First-principles data

| Formula | Symmetry | System | Method | Remark | Result |
|---|---|---|---|---|---|
| AlN | - | Li_Al–S_N, charge 0, spin 1/2, about Cs symmetry, nucleus: N with 4 Al at 1.89 to 1.90 Å, 2.88 Å from the atom with the most spin | PBEsol on HSE06 geometries | - | ¹⁴N isotropic hyperfine coupling constant 1.64 MHz; ¹⁴N dipolar HFCC A_dip (A∥ = A_iso + 2A_dip) 2.34 MHz; ¹⁴N NQCC 0.16 MHz; spin-up minus spin-down electron count in the atom's Voronoi cell 0.043 electrons |
| m-HfO₂ | - | N_O–V_O, first O site 3-coordinate by Hf, mean 2.08 Å, second O site 3-coordinate by Hf, mean 2.08 Å, spin-only moments 0 μB (charge +3) and 1 μB (charge +2), charge +3 in a higher-lying local minimum | DD-r2SCAN | a lower electronic state was found; one charge is never the lowest (negative U); the host also self-traps holes; such values missed their lab check | vertical photoionization energy for hole emission from charge state +3 5.45 eV |
| CH₃NCH₂ on Al₃Ti(110) with Al termination and an C precoverage of 11.4 per nm² | - | 1.4 nm² of surface per periodic cell | RPBE//rev-vdW-DF2 | the same calculation in rev-vdW-DF2 missed its lab check on clean surfaces; the surface itself rearranges; may include a further rebuilding of the surface | adsorbate binding energy (negative = attractive) -1.53 eV; ΔE_ads relative to the clean surface (positive = weaker adsorption) -1.14 eV |
| AsGa | - | Be_Ga–V_As, charge +1, spin 1/2, about Cs symmetry, nucleus: Ga with 3 As at 2.45 to 2.46 Å, with the most spin | DD-PBE0 on HSE06 geometries | this charge is never the stable one | spin-up minus spin-down electron count in the atom's Voronoi cell 0.373 electrons |
| SiO2 on Si0.75Ge0.25(001) strained to Si | - | Si dangling bond (backed by two Si and one Ge, a centre of the Pb family) with added NH2 near the interface, 0.9 Å into the Si0.75Ge0.25 from interface 1 | DFT-r2SCAN | one site in one model; shallow levels aren't counted; a lower structure may be missing | stable charge state across the Si₀.₇₅Ge₀.₂₅ band gap 0.00 e |
| AlMo₃ | Pm3̄n | bound He–vacancy pair, with the vacancy on the Mo site,, helium with 10 Mo and 4 Al in its coordination shell | DFT-r2SCAN | - | nearest He–Mo separation 2.41 Å; nearest He–Al separation 2.72 Å; distance from He to the nearest ideal Mo lattice site (vacant) 0.00 Å |
| amorphous SiO₂ surface model (OH coverage = 4.1 nm⁻²) | - | band of the Hf-O stretch of OH bonded to Hf (one mode per cell) at the reacting site after the step (O)2HfCl2* + H2O → (O)2HfCl(OH)* + HCl (earlier: HfCl4 binds at O-H and loses Cl as HCl, then the grafted group loses Cl as HCl to another O-H), cell covering 1.5 square nanometres | r2SCAN+rVV10 | not checked against measurements; one small patch, and a learned potential made the glass; the product may have lower forms; less sure, as it couples to atoms that were held | IR intensity per cell with the field normal to the surface 130 km/mol |
| orthorhombic (Pca2_1) Hf₀.₅Zr₀.₅O₂(001) ferroelectric capacitor with W(110) electrodes at zero bias | - | 8 cation planes thick, ordered alloy, bcc W strained to fit the film, abrupt single-domain model, polarization counted from cubic fluorite, with 1/2 O added for each outermost cation at its top interface, at the bottom electrode | TASK on r2SCAN+rVV10 geometries | the same calculation in r2SCAN+rVV10 missed its lab check; includes any change in the interface's bonding | change in the interfacial barrier E_C − E_F on ferroelectric switching (P away from minus toward the electrode) -0.57 eV |
| heteroepitaxial Si₀.₅Ge₀.₅ on Si(001) constrained to the substrate's in-plane lattice constant | - | Si vacancy (charge -2; 0.7 Å into the Si0.5Ge0.5 from the interface; nearest its centre are Si at 1.7 Å, Ge at 2.0 Å and Si at 2.0 Å) in a stack | PBEsol on HSE06 geometries | atoms' shifts narrowly missed their lab check; one small model of the interface | defect-induced Ge 2p BE shift in the initial-state approximation (one atom, 4.4 Å from the defect center) -0.39 eV |
| H₂ dissociation (H₂* → 2 H*) on Ru(0001) with 3.9 preadsorbed C₂H₅ per nm² | - | 1.02 nm² of surface per periodic cell | r2SCAN+rVV10//rev-vdW-DF2 | the same calculation in rev-vdW-DF2 missed its lab check on clean surfaces' barriers; any barrier to entering the layer is left out | apparent activation barrier, referenced to the gas-phase reactant -0.41 eV |
| the reaction Ir(C2H4)2(Cp)* → Ir(C2H4)2* + (Cp)* on Ir(111) precovered with 5.6 NH per nm² | - | 1.61 nm² cell | rev-vdW-DF2 | this method missed its lab check on clean surfaces' barriers; counts from the reactant's rearranged layer; the search may have missed a lower arrangement of the layer; a lower path, on which other bonds change too, may exist; the saddle is mainly another motion than the bond's breaking | apparent activation barrier, referenced to the gas-phase reactant 0.90 eV |
| zircon-type O₄SiZr | - | P_Si–V_Zr, charge 0, spin 1/2, about C1 symmetry, nucleus: Si with 4 O at 1.60 to 1.70 Å, 1.7 Å from the atom with the most spin | DFT-HSE06 | this charge is never the stable one; the isotropic part lacks core polarization | ²⁹Si a_iso 32.9 MHz; anisotropic ²⁹Si hyperfine constant b (A∥ = a + 2b) -1.02 MHz |